{"formula": "SrIr4Si3", "sg": "P4/mmm", "xc": "the RPA on formation and cohesion (on r2SCAN's orbitals)", "cohesive energy by the RPA [eV per atom]": 6.17, "formation energy by the RPA [eV per atom]": -0.685}
{"formula": "Bi14O16(SO2)(SO4)4", "sg": "C2", "xc": "hybrid DFT (HSE06)", "calculated band gap [eV]": 1.93}